Calculated properties

| formula | space group | theory | result |
|---|---|---|---|
| Cu2GeSe3 | P31m | r²SCAN | interband ε2 (0.5 eV) 9.5; interband ε2 (0.75 eV) 11; interband ε2 (1 eV) 9.1; interband ε2 (1.25 eV) 6.8; interband ε2 (1.5 eV) 7.5; interband ε2 (2 eV) 5.6 |
| LaMg4Pt | Pmma | r²SCAN | interband ε2 (0.5 eV) 67; interband ε2 (0.75 eV) 48; interband ε2 (1 eV) 35; interband ε2 (1.25 eV) 32; interband ε2 (1.5 eV) 27; interband ε2 (2 eV) 15 |
| Y6SnP2Te3 | C2/m | r²SCAN+rVV10 | interband ε2 (0.5 eV) 15; interband ε2 (0.75 eV) 7.0; interband ε2 (1 eV) 4.5; interband ε2 (1.25 eV) 6.3; interband ε2 (1.5 eV) 8.3; interband ε2 (2 eV) 8.0 |
| Ta2Pt9Ag | P4/mmm | r²SCAN | interband ε2 (0.5 eV) 24; interband ε2 (0.75 eV) 23; interband ε2 (1 eV) 33; interband ε2 (1.25 eV) 47; interband ε2 (1.5 eV) 43; interband ε2 (2 eV) 35 |
| rhombohedral AgPdSe₂ | No. 166 | r²SCAN | interband ε2 (0.5 eV) 52; interband ε2 (0.75 eV) 57; interband ε2 (1 eV) 45; interband ε2 (1.25 eV) 31; interband ε2 (1.5 eV) 27; interband ε2 (2 eV) 14 |
| BaAu2InGe | P4/nmm | r²SCAN | interband ε2 (0.5 eV) 52; interband ε2 (0.75 eV) 33; interband ε2 (1 eV) 22; interband ε2 (1.25 eV) 16; interband ε2 (1.5 eV) 16; interband ε2 (2 eV) 19 |
| CaY2CSb | P4/mmm | r²SCAN | interband ε2 (0.5 eV) 20; interband ε2 (0.75 eV) 10; interband ε2 (1 eV) 10; interband ε2 (1.25 eV) 11; interband ε2 (1.5 eV) 8.5; interband ε2 (2 eV) 7.3 |
| tetragonal WNi₂Zn | No. 123 | r²SCAN | interband ε2 (3 eV) 17; interband ε2 (5 eV) 12 |
| Sr2Pt4Ga3P | P-4m2 | r²SCAN | interband ε2 (3 eV) 7.9; interband ε2 (5 eV) 4.8 |
| LaPt2Zn3 | P6/mmm | r²SCAN | interband ε2 (3 eV) 8.8; interband ε2 (5 eV) 8.7 |
| hexagonal Nb₂ZnC | No. 194 | r²SCAN | interband ε2 (3 eV) 21; interband ε2 (5 eV) 7.9 |
| HfVAl6 | P4/mmm | r²SCAN | interband ε2 (0.5 eV) 33; interband ε2 (0.75 eV) 28; interband ε2 (1 eV) 20; interband ε2 (1.25 eV) 21; interband ε2 (1.5 eV) 25; interband ε2 (2 eV) 22 |
| hexagonal YZn₅ | No. 191 | r²SCAN | interband ε2 (3 eV) 23; interband ε2 (5 eV) 7.9 |
| ScZn2 | Imma | r²SCAN | interband ε2 (0.5 eV) 62; interband ε2 (0.75 eV) 56; interband ε2 (1 eV) 34; interband ε2 (1.25 eV) 23; interband ε2 (1.5 eV) 17; interband ε2 (2 eV) 11 |
| cubic Gd₂MgTl | No. 225 | r²SCAN | interband ε2 (0.5 eV) 38; interband ε2 (0.75 eV) 36; interband ε2 (1 eV) 39; interband ε2 (1.25 eV) 30; interband ε2 (1.5 eV) 24; interband ε2 (2 eV) 23 |
| hexagonal SnNbSe₂ | No. 187 | r²SCAN | interband ε2 (0.5 eV) 25; interband ε2 (0.75 eV) 11; interband ε2 (1 eV) 13; interband ε2 (1.25 eV) 8.6; interband ε2 (1.5 eV) 12; interband ε2 (2 eV) 11 |